DFT results

Q: What does PET-MAD-S 1.6+D3(BJ) (machine-learned potential) give for CuPt-ordered In0.5Ga0.5Sb(11-20) (space group R3m) (t_film = 4.5 Å)?
A: The surface energy is 0.52 J/m2.

Task: estimate the DFT (PBE) result for Re2CrMoO12 (space group I4/mmm) (remark: doubtful: the cell and its end members may not have kept one structure).
Answer: energy of mixing from ReMoO6 and ReCrO6 in the P4/mmm structure -12.47 meV/atom